Simulation summary

triclinic C<sub>7</sub>H<sub>3</sub>ClN<sub>2</sub>O<sub>2</sub> in P-1 was studied in DD-RSH-CAM, where its computed smallest direct gap equals 5.837 eV.
Within HISS, LiNb13O33 in C2/m (+1.5% shear strain between [100] and [010]) (remark: doubtful: the cells may differ in a second way, such as a distortion that only some of them made, so their differences needn't come from the stated change) is found to have a computed smallest direct gap of 4.466 eV and a hole mass (harmonic mean over directions) of 6.745 m_e.
trigonal MgCd<sub>2</sub>ZnTe<sub>4</sub> in P3m1 was studied in DFT (r2SCAN), where its density equals 5.159 g/cm³, its mean distance to the nearest neighbour equals 2.755 Å, its lattice constant a equals 4.529 Å, its lattice constant c equals 14.95 Å and its mean distance from the Cd site to its 4 nearest neighbours equals 2.820 Å.
monoclinic Ru<sub>4</sub>Rh<sub>2</sub>NiAl<sub>7</sub> in C2/m was studied in HISS, where its density of states within about 0.4 eV of the Fermi level equals 0.184 states/eV per atom.
tetragonal Fe<sub>7</sub>InN<sub>2</sub> in P4/mmm was studied in r2SCAN+SOC, where its computed band gap equals 0.0 eV.
tetragonal Ti<sub>5</sub>Mo<sub>3</sub> in P4/mmm (under uniaxial strain of -1.5% in the [001] direction) was studied in EAM (force field), where its volume equals 17 Å³/atom.
NbWCu2Al4 in C222, orthorhombic (P-4m2 order) was studied in r2SCAN+SOC, where its computed band gap equals 0.0 eV.
trigonal ordered Si<sub>0.5</sub>Ge<sub>0.5</sub>C in P3m1 (4 GPa) was studied in hybrid DFT (HSE06), where its lattice constant a equals 3.127 Å, its lattice constant c equals 20.49 Å, its density equals 4.775 g/cm³, its mean distance to the nearest neighbour equals 1.901 Å, its shortest distance from Si to its first shell of neighbours equals 1.872 Å and its longest distance from Si to its first shell of neighbours equals 1.906 Å.